Simulation summary

- Rb2SiP2 [Ibam, #72], (010) slab: r²SCAN ionization potential 2.12 eV
- TiCsTe2 [R-3m, #166], (11-23) slab: r²SCAN ionization potential 2.56 eV
- AlYCO [P63mc, #186], (10-10) slab: r²SCAN ionization potential 3.80 eV
- Ca2Mg3ZnP4 [P-3m1], (02-21) surface: r²SCAN ionization potential 4.12 eV
- Be4As2S [P42/nmc, #137], (116) slab: r2SCAN+rVV10 ionization potential 5.21 eV
- Tl2Sb2TeSeS2 [P-1, #2], (100) slab: r2SCAN+rVV10 ionization potential 4.90 eV
- AlSiTe3 [P-31m, #162], (0001) slab: r²SCAN ionization potential 5.62 eV
- Pb2Ta2O7 [Cmc21], (010) surface: r²SCAN ionization potential 6.68 eV
- TiP2Se6 [Fdd2, #43], (010) slab: r²SCAN ionization potential 6.19 eV
- cristobalite-type BAsO4, (100) slab: r²SCAN ionization potential 9.03 eV
- B1 CaTe, (100) slab: r2SCAN+rVV10 ionization potential 4.87 eV
- SrMn3O4 [P-43m], (110) surface: r2SCAN+U ionization potential 3.63 eV
- La2Re2O7 [Fd-3m], (110) surface: r²SCAN ionization potential 2.87 eV
- Co3MoN4 [Pmn21], (010) surface: r²SCAN ionization potential 4.86 eV
- AgGaS2 [P21/c], (100) surface: r²SCAN ionization potential 5.18 eV
- wurtzite-derived beta-GaCuO2, (100) slab: r2SCAN+U+rVV10 ionization potential 5.13 eV